DFT results

Task: estimate the PBEsol result for NbIrCo2 in P4/mmm (+1.6% biaxial strain in the (110) plane, other dimensions held).
Answer: intrinsic resistivity at 300 K 13 uOhm cm